First-principles data

monoclinic Sr13Al6Si8O (space group No. 12) | r2SCAN | ΔEf: -0.66 eV atom⁻¹
hexagonal CaIr2Ga9 (space group No. 191) | r2SCAN | ΔEf: -0.39 eV atom⁻¹
TbSb (space group Fm-3m) | r²SCAN+rVV10 | ΔEf: -1.41 eV atom⁻¹
ZrCuZnSn (space group Pmmm) | r2SCAN | ΔEf: -0.30 eV atom⁻¹
triclinic Ag3AuTe2 (space group No. 2) | r²SCAN+rVV10 | ΔEf: -0.07 eV atom⁻¹
monoclinic Rb3HoSc2S6 (space group No. 12) | r²SCAN+rVV10 | ΔEf: -2.07 eV atom⁻¹
DyAuAl (space group Pnma) | r2SCAN | ΔEf: -0.89 eV atom⁻¹
MgSc2F8 (space group C2/m) | r2SCAN | ΔEf: -4.11 eV atom⁻¹
CaY3Pt2 (space group Pmc21) | r2SCAN | ΔEf: -0.94 eV atom⁻¹
monoclinic Ca2HgO2Cl2 (space group No. 12) | r2SCAN | ΔEf: -2.31 eV atom⁻¹
triclinic Ag3(PO4)2 (space group No. 1) | r2SCAN | ΔEf: -1.30 eV atom⁻¹
tetragonal LiNpAsO (space group No. 129) | r2SCAN | ΔEf: -2.04 eV atom⁻¹
SrTi2As2O (space group P4/mmm) | r2SCAN | ΔEf: -1.76 eV atom⁻¹
tetragonal V2Ni9Ge (space group No. 123) | r2SCAN | ΔEf: -0.20 eV atom⁻¹
trigonal CsInMo2O8 (space group No. 164) | r2SCAN | ΔEf: -2.15 eV atom⁻¹
C12H34B12N4 (space group P-1) | r²SCAN+rVV10 | ΔEf: -0.15 eV atom⁻¹
rhombohedral K3Ir2O6 (space group No. 148) | r2SCAN | ΔEf: -1.28 eV atom⁻¹
MgMnGa4Se8 (space group C2) | r²SCAN+rVV10 | ΔEf: -0.85 eV atom⁻¹
tetragonal Hf2TaSi2 (space group No. 127) | r2SCAN | ΔEf: -0.84 eV atom⁻¹
monoclinic As4O5Cl2 (space group No. 14) | r²SCAN+rVV10 | ΔEf: -1.19 eV atom⁻¹
Mg3MnN3 (space group Cmcm) | r2SCAN | ΔEf: -0.78 eV atom⁻¹
cubic LaAgZn2 (space group No. 216) | r2SCAN | ΔEf: -0.22 eV atom⁻¹
tetragonal KEuCu2F8 (space group No. 97) | r2SCAN | ΔEf: -2.77 eV atom⁻¹
rhombohedral ScNb2Fe9 (space group No. 166) | r2SCAN | ΔEf: -0.03 eV atom⁻¹
trigonal La3Mg2Ga (space group No. 164) | r2SCAN | ΔEf: -0.28 eV atom⁻¹
PrRh3B2 (space group P6/mmm) | r2SCAN | ΔEf: -0.70 eV atom⁻¹
beta-Zr (space group No. 229) | r2SCAN | ΔEf: 0.13 eV atom⁻¹
orthorhombic CeMgRuRh (space group No. 47) | r2SCAN | ΔEf: -0.49 eV atom⁻¹
tetragonal Cr2MnB2 (space group No. 127) | r2SCAN | ΔEf: -0.35 eV atom⁻¹
cubic Rb2KInH6 (space group No. 225) | r2SCAN | ΔEf: -0.18 eV atom⁻¹
trigonal SrNiCoF6 (space group No. 163) | r²SCAN+U | ΔEf: -2.95 eV atom⁻¹
tetragonal Pd6Au2Ga (space group No. 136) | r2SCAN | ΔEf: -0.24 eV atom⁻¹